First-principles data

According to DD-RSH-CAM, a copper-on-aluminum substitution in ordered Ga₀.₂₅Al₀.₇₅P (P-43m, no. 215) (an ordered alloy) has a shortest Cu–P bond length, q = 0 of 2.34 Å, a magnitude of the Cu displacement from its lattice site for defect charge 0 of 0.11 Å, a shortest Cu–P bond length, q = -1 of 2.38 Å, a magnitude of the Cu displacement from its lattice site for defect charge -1 of 0.01 Å, a shortest Cu–P bond length, q = -2 of 2.34 Å and a magnitude of the Cu displacement from its lattice site for defect charge -2 of 0.01 Å.